Calculated properties

1. HCl* → Cl* + H* step on Si-terminated IrSi(011) (axis convention b < a < c) carrying a preadsorbed fluorine density of 12.7 per nm², 1.57 nm² cell: harmonic transition-state theory on r²SCAN+rVV10//rev-vdW-DF2 (remark: the same calculation in rev-vdW-DF2 missed its lab check on clean surfaces' barriers; the layer has a lower arrangement that the search missed; the surface itself rearranges; counts from the reactant's rearranged layer; the search may have missed a lower arrangement of the layer; may include a further rebuilding of the surface; the layer is metastable; any barrier to entering the layer is left out; only an estimate, as no saddle converged) decadic logarithm of the reactive sticking coefficient at 300 °C in the absence of blocking by the layer -0.1
2. reaction Ni(iPr-amd)2* → Ni(iPr-amd)* + iPr-amd* on Al/Ni-terminated NiAl(110) precovered with 7.3 CH3 per nm², 1.64 nm² cell, iPr-amd: N,N'-diisopropylacetamidinate: harmonic transition-state theory on RPBE//rev-vdW-DF2 (remark: the barrier may be too high, as the path starts above the reactants' lowest state; only an estimate, as no saddle converged; may be too fast, as any rise to the separated fragments isn't counted) decadic logarithm of the reactive sticking coefficient at 300 °C in the absence of blocking by the layer -48.3
3. Al$_3$Ti(110) surface reaction AlI$_3$* → AlI$_2$* + I* (Al-terminated slab, 17.1 at./nm² of preadsorbed Al), 1.4 nm² cell: harmonic transition-state theory on r²SCAN+rVV10//rev-vdW-DF2 (remark: the same calculation in rev-vdW-DF2 missed its lab check on clean surfaces' barriers; may be too fast, as any rise to the separated fragments isn't counted) log10 of the reactive sticking coefficient at 300 °C 0.0
4. reaction MoBr$_4$* → MoBr$_3$* + Br* on Si-terminated Mo$_3$Si(110) precovered with 7.4 CH$_3$ per nm², 1.35 nm² cell: harmonic transition-state theory on RPBE//rev-vdW-DF2 (remark: the layer has a lower arrangement that the search missed; the barrier may be far too high, as the top wasn't joined to the reactant; any barrier to entering the layer is left out; no saddle, as the path falls straight to the products; may be too fast, as any rise to the separated fragments isn't counted) decadic logarithm of the reactive sticking coefficient at 300 °C in the absence of blocking by the layer -39.2
5. elementary step HCOOH(ad) → COOH(ad) + H(ad) on acac-modified Ir(211) (ligand density 1.6 nm⁻²), 1.82 nm² cell, acac: acetylacetonate: harmonic transition-state theory on RPBE//rev-vdW-DF2 (remark: the layer has a lower arrangement that the search missed; counts from the reactant's rearranged layer; the top may be too high, as its layer is in a higher form than the reactant's; the search may have missed a lower arrangement of the layer; any barrier to entering the layer is left out) decadic logarithm of the reactive sticking coefficient at 300 °C in the absence of blocking by the layer -4.2
6. HCOOH* → COOH* + H* on Mo(321) already carrying 2.7 × 10¹⁴ CH$_2$CHCH$_2$/cm², 1.11 nm² cell: harmonic transition-state theory on r²SCAN+rVV10//rev-vdW-DF2 (remark: the same calculation in rev-vdW-DF2 missed its lab check on clean surfaces' barriers; the barrier may be too high, as the path starts above the reactants' lowest state; any barrier to entering the layer is left out) decadic logarithm of the reactive sticking coefficient at 300 °C in the absence of blocking by the layer 0.0
7. Rh(acac)(CO)$_2$* → Rh(acac)(CO)* + CO* on Rh(211) (O precoverage 7.9 nm⁻²), 1.78 nm² cell, acac: acetylacetonate: harmonic transition-state theory on optB88-vdW//rev-vdW-DF2 (remark: the same calculation in rev-vdW-DF2 missed its lab check on clean surfaces' barriers; may be too fast, as any rise to the separated fragments isn't counted) decadic logarithm of the reactive sticking coefficient at 300 °C in the absence of blocking by the layer -0.4
8. reaction Ru(EtCp)2* → Ru(cyclo[C(CHCH3)CHCHCHCH])(EtCp)* + H* on Ru(0001) precovered with 3.8 CO per nm², 1.59 nm² cell: harmonic transition-state theory on optB88-vdW//rev-vdW-DF2 (remark: the same calculation in rev-vdW-DF2 missed its lab check on clean surfaces' barriers; any barrier to entering the layer is left out; may be too fast, as any rise to the separated fragments isn't counted) decadic logarithm of the reactive sticking coefficient at 300 °C in the absence of blocking by the layer 0.0
9. reaction Cu(hfac)(cod)* → Cu(hfac)* + cod* on Al-terminated θ-CuAl2(001) precovered with 21.9 Cu per nm², 1.83 nm² cell, cod: 1,5-cyclooctadiene, hfac: hexafluoroacetylacetonate: harmonic transition-state theory on rev-vdW-DF2 (remark: this method missed its lab check on clean surfaces' barriers; the barrier may be far too high, as the path may not begin at the reactant's lowest pose; counts from the reactant's rearranged layer; the top may be too high, as its layer is in a higher form than the reactant's; the layer is metastable; only an estimate, as no saddle converged; may be too fast, as any rise to the separated fragments isn't counted) log10 of the reactive sticking coefficient at 300 °C 0.0
10. SiH$_3$N(CH$_3$)$_2$(ads) → N(CH$_3$)$_2$(ads) + SiH$_3$(ads) on the Si-terminated (111) surface of CoSi$_2$ at a CH$_2$CHCH$_2$ precoverage of 6.3 nm⁻², 1.12 nm² cell: harmonic transition-state theory on rev-vdW-DF2 (remark: this method missed its lab check on clean surfaces' barriers; the barrier may be too high, as the path starts above the reactants' lowest state; the surface itself rearranges; the layer rearranges into a higher form than its reference, and a lower one may exist; the search may have missed a lower arrangement of the layer; the barrier may be too low, as DFT didn't follow the whole path; a lower path may have been missed; may be too fast, as any rise to the separated fragments isn't counted) decadic logarithm of the reactive sticking coefficient at 300 °C in the absence of blocking by the layer -66.8
11. reaction Al(CH3CH(CH2)CH3)3* → Al(CH3CH(CH2)CH3)2* + CH3CH(CH2)CH3* on Al-terminated RuAl(100) precovered with 1.9 tmm per nm², 1.61 nm² cell, tmm: trimethylenemethane: harmonic transition-state theory on RPBE//rev-vdW-DF2 (remark: any barrier to entering the layer is left out; may be too fast, as any rise to the separated fragments isn't counted) decadic logarithm of the reactive sticking coefficient at 300 °C in the absence of blocking by the layer -26.0
12. reaction Si2H6* → 2 SiH3* on Si-terminated C54-TiSi2(111) precovered with 3.9 (Cp) per nm², 1.82 nm² cell: harmonic transition-state theory on RPBE//rev-vdW-DF2 (remark: the layer has a lower arrangement that the search missed) decadic logarithm of the reactive sticking coefficient at 300 °C in the absence of blocking by the layer -23.0
13. reaction Si2Cl6* → 2 SiCl3* on Co/Si-terminated CoSi(100) precovered with 20.5 Co per nm², 1.17 nm² cell: harmonic transition-state theory on RPBE//rev-vdW-DF2 (remark: the path may rise further; only an estimate, as no saddle converged; may be too fast, as any rise to the separated fragments isn't counted; further bonds break past the saddle) log10 of the reactive sticking coefficient at 300 °C -13.9
14. the reaction SiH4* → SiH3* + H* on Si-terminated TaSi2(10-12) precovered with 17.7 Ta per nm², 1.53 nm² cell: harmonic transition-state theory on r²SCAN+rVV10//rev-vdW-DF2 (remark: the same calculation in rev-vdW-DF2 missed its lab check on clean surfaces' barriers; the layer has a lower arrangement that the search missed) log10 of the reactive sticking coefficient at 300 °C 0.0
15. reaction AlH3(N(CH3)3)* → AlH2(N(CH3)3)* + H* on Al/Ir-terminated IrAl(110) precovered with 2.9 CH2CHCH2 per nm², 1.02 nm² cell: harmonic transition-state theory on RPBE//rev-vdW-DF2 (remark: only an estimate, as no saddle converged; may be too fast, as any rise to the separated fragments isn't counted) decadic logarithm of the reactive sticking coefficient at 300 °C in the absence of blocking by the layer 0.0
16. surface reaction Nb(CH$_3$)$_3$Cl$_2$(a) → Nb(CH$_3$)$_2$Cl$_2$(a) + CH$_3$(a) on Si-terminated NbSi$_2$(10-12) with I preadsorbed at 5.2 atoms nm⁻², 1.53 nm² cell: harmonic transition-state theory on RPBE//rev-vdW-DF2 (remark: the layer rearranges into a higher form than its reference, and a lower one may exist; may be too fast, as any rise to the separated fragments isn't counted) decadic logarithm of the reactive sticking coefficient at 300 °C in the absence of blocking by the layer -47.1
17. the reaction TaI5* → TaI4* + I* on Al-terminated Al3Ta(110) precovered with 17.2 Al per nm², 1.4 nm² cell: harmonic transition-state theory on optB88-vdW//rev-vdW-DF2 (remark: the same calculation in rev-vdW-DF2 missed its lab check on clean surfaces' barriers; may be too fast, as any rise to the separated fragments isn't counted) log10 of the reactive sticking coefficient at 300 °C 0.0
18. reaction CO* → C* + O* on Si-terminated NiSi2(111) precovered with 7.8 CO per nm², 1.15 nm² cell: harmonic transition-state theory on r²SCAN+rVV10//rev-vdW-DF2 (remark: the same calculation in rev-vdW-DF2 missed its lab check on clean surfaces' barriers; the layer has a lower arrangement that the search missed; the surface itself rearranges; the layer is metastable) decadic logarithm of the reactive sticking coefficient at 300 °C in the absence of blocking by the layer -12.7
19. reaction Ni(EtCp)2* → Ni(cyclo[C(CHCH3)CHCHCHCH])(EtCp)* + H* on Ni/Si-terminated NiSi(111) precovered with 7.8 Ni per nm², 1.54 nm² cell: harmonic transition-state theory on optB88-vdW//rev-vdW-DF2 (remark: the same calculation in rev-vdW-DF2 missed its lab check on clean surfaces' barriers; may be too fast, as any rise to the separated fragments isn't counted) log10 of the reactive sticking coefficient at 300 °C 0.0